Computed values

## Sb-substituted ZnO (P63mc, Zn-site dopant fraction 1.39%, dopant density 5.9×10²⁰ cm⁻³), neutral dopants in a periodic supercell, lattice constants fixed at the undoped r2SCAN values, 3m site symmetry, without SOC
LAK on r2SCAN geometries results
remark: not checked against measurements; another form is close in energy, and other methods may prefer it
Fermi level above the conduction band edge: 0.627 eV

## Si3Ge (P-4m2) with P on 6.25% of the Ge sites (7.5×10²⁰ cm⁻³), ordered alloy, periodic array of neutral dopants, at the undoped r2SCAN lattice, no spin-orbit coupling
HSE06 on r2SCAN geometries results
remark: not checked against measurements; the sampled k-points may miss some valleys
Fermi level above the conduction band edge (undoped host with as many electrons in jellium): 0.409 eV

## InGaZnO4 in the R3m structure with 11.1% Hf occupancy of the Ga positions (dopant density 1.4×10²¹ cm⁻³), crystalline, separate Ga and Zn layers, periodic dopants (q = 0), undoped r2SCAN cell, w/o SOC
HSE06 on r2SCAN geometries results
remark: not checked against measurements
Fermi level above the conduction band edge: 1.333 eV

## InGaZnO4 in the R3m structure with 25% Ta occupancy of the Ga positions (dopant density 3.1×10²¹ cm⁻³), crystalline, separate Ga and Zn layers, periodic dopants (q = 0), undoped r2SCAN cell, w/o SOC
LAK on r2SCAN geometries results
remark: not checked against measurements; dopant states pin the Fermi level, so the carrier count is an estimate
Fermi level above the conduction band edge (undoped host with as many electrons in rigid bands): 2.201 eV
density of states at the Fermi level (undoped host with as many electrons in rigid bands): 3.9e+21 per eV per cm³

## heavily Sb-doped Si3Ge (P-4m2) with 2.08% substitution on the Si sublattice (7.5×10²⁰ cm⁻³), ordered alloy, periodic array of neutral dopants, site beside 2 Si and 2 Ge, at the undoped r2SCAN lattice, site symmetry mm2, no spin-orbit coupling
HSE06 on r2SCAN geometries results
remark: not checked against measurements; another form is close in energy, and other methods may prefer it; the sampled k-points may miss some valleys
Fermi level above the conduction band edge: 0.402 eV

## Sb-substituted 4H-SiC (P63mc, 2.78% of Si atoms replaced, dopant density 1.3×10²¹ cm⁻³), r2SCAN cell dimensions of the dopant-free crystal, periodic neutral dopants, k site 4-fold coordinated by C, local point group 3m, spin-orbit effects excluded
HSE06 on r2SCAN geometries results
remark: not checked against measurements; another form is close in energy, and other methods may prefer it
Fermi level above the conduction band edge (undoped host with as many electrons in jellium): 0.384 eV

## 4H-SiC (P63mc) doped with 3.8×10²⁰ cm⁻³ As (0.781% of the Si sublattice), r2SCAN cell dimensions of the dopant-free crystal, periodic neutral dopants, k site 4-fold coordinated by C, local point group 3m, spin-orbit effects excluded
LAK on r2SCAN geometries results
remark: not checked against measurements; another form is close in energy, and other methods may prefer it; the Fermi level is uncertain
Fermi level above the conduction band edge: 0.196 eV

## SiC (polytype 3C, space group F-43m, dopant Sb, C-site dopant occupancy 6.25%, concentration 3.0×10²¹ cm⁻³), neutral dopants on a regular lattice, r2SCAN cell of the dopant-free crystal, SOC off
HSE06 on r2SCAN geometries results
remark: not checked against measurements
Fermi level above the conduction band edge (undoped host with as many electrons in rigid bands): 0.983 eV
density of states at the Fermi level (undoped host with as many electrons in rigid bands): 5.4e+21 per eV per cm³